When trigonal AlSiTe3 [P-31m, #162] is calculated with r²SCAN+rVV10, the calculated minimum direct band gap with spin-orbit coupling is 1.37 eV.
We ran r2SCAN meta-GGA on monoclinic NaErO2 [C2/c, #15] and found that its Na root mean square displacement (1D RMSD) at 298 K is 0.107 Å, its Er root mean square displacement (1D RMSD) at 298 K is 0.063 Å and its O root mean square displacement (1D RMSD) at 298 K is 0.075 Å.
We ran r2SCAN meta-GGA on monoclinic Na2Tm2B2TeO10 [P2_1/c, #14] and found that its rms vibrational amplitude of Na in the a direction at 298 K is 0.122 Å, its RMS atomic displacement (Na, b axis, 298 K) is 0.118 Å, its √⟨u_c²⟩ of Na at 298 K is 0.139 Å, its rms vibrational amplitude of Tm in the a direction at 298 K is 0.065 Å, its RMS atomic displacement (Tm, b axis, 298 K) is 0.063 Å and its √⟨u_c²⟩ of Tm at 298 K is 0.062 Å.
We ran r2SCAN meta-GGA on rhombohedral Mg3MoO6 [R3, #146] and found that its √⟨u_c²⟩ of Mg at 298 K is 0.079 Å, its root-mean-square displacement of magnesium perpendicular to the c axis at 298 K is 0.073 Å, its √⟨u_c²⟩ of Mo at 298 K is 0.057 Å, its root-mean-square displacement of molybdenum perpendicular to the c axis at 298 K is 0.059 Å, its √⟨u_c²⟩ of O at 298 K is 0.076 Å and its root-mean-square displacement of oxygen perpendicular to the c axis at 298 K is 0.073 Å.
We ran r²SCAN+U on ErCrTeO6 [P-31c] (remark: without LO-TO splitting) and found that its highest Γ-point phonon frequency is 748 1/cm.
We ran r2SCAN meta-GGA on SrCuO2 [Cmcm] (at 300 K) and found that its median group velocity v_g of the heat carriers in the most thermally resistive direction is 2.0 km s⁻¹ and its median τ of heat-carrying phonons along the direction of lowest κ is 8.7 ps.
When electrons in Cs2Hg3S4 [Ibam] is calculated with HSE06 + SOC, the max. power factor/τ (T = 300 K) is 2.3 ×10¹⁰ W/(m K² s), the max. power factor/τ (T = 600 K) is 6.1 ×10¹⁰ W/(m K² s) and the max. power factor/τ (T = 900 K) is 11 ×10¹⁰ W/(m K² s).
When CdSiSb2 [I-42d] is calculated with r²SCAN+rVV10, the phonon free energy at 50 K is 29 meV per atom, the phonon free energy at 100 K is 22 meV per atom, the phonon free energy at 200 K is -2 meV per atom, the phonon free energy at 298 K is -37 meV per atom, the phonon free energy at 600 K is -186 meV per atom and the phonon free energy at 1000 K is -444 meV per atom.
When rhombohedral CaRu3O12 [R3c, #161] is calculated with r2SCAN meta-GGA (remark: has imaginary modes; may be too low, without LO-TO splitting), the ω_max is 974 1/cm.
We ran r2SCAN meta-GGA on tetragonal AgBiCr2O8 [I-4, #82] (remark: signs depend on the cell's orientation) and found that its SHG coefficient d31 is -20.2 pm/V and its SHG coefficient d14 is 10.4 pm/V.
We ran r²SCAN + SOC on tetragonal Mg2Rh5GaB2 [P4/mbm, #127] (remark: The undoped crystal's own electrons and holes change the coefficient by 10 μV/K or more up to 10²¹ per cm³ at 300 K, up to 10²¹ at 600 K and up to 10²¹ at 900 K, and the second set's often at heavier doping and lower temperature too. Those values hang on the overlap, and on giving electrons and holes the same relaxation time. r2SCAN can close a real gap) and found that its S (undoped, τ ∝ 1/DOS, 300 K) is 10 μV/K, its S (undoped, τ ∝ 1/DOS, 600 K) is 14 μV/K and its S (undoped, τ ∝ 1/DOS, 900 K) is 17 μV/K.
When beta-Ba2TiO4 is calculated with r2SCAN meta-GGA (remark: without LO-TO splitting), the highest Γ-point phonon frequency is 772 1/cm.
When trigonal Mg2TeSe [P3m1, #156] is calculated with r²SCAN and r²SCAN+rVV10, the largest linear electro-optic coefficient is 0.96 pm/V, the largest EO figure of merit n³r is 9.91 pm/V and the highest n³r normalized by the relative permittivity in the field direction is 1.32 pm/V.
We ran r²SCAN+rVV10 on tetragonal Rb2ZnGeSe4 [I-42m, #121] (absolute temperature 600 K) and found that its median speed of heat-carrying phonons along the highest-κ direction is 1.6 km s⁻¹ and its median τ of heat-carrying phonons along the κ_max direction is 2.5 ps.
We ran r²SCAN+rVV10 and r²SCAN on orthorhombic HSO3F [P2_12_12_1, #19] (remark: signs depend on the cell's orientation) and found that its e14 is 0.01 C/m2, its e25 is -0.01 C/m2 and its e36 is 0.00 C/m2.
When monoclinic InSbSe [Cm, #8] (absolute temperature 300 K) is calculated with r²SCAN+rVV10, the lattice thermal conductivity along the a axis within a single 100 nm grain is 1.4 W/mK, the lattice thermal conductivity κ_L of an individual 100 nm crystallite along the b axis is 3.4 W/mK and the κ_L along c in a single 100 nm grain is 0.86 W/mK.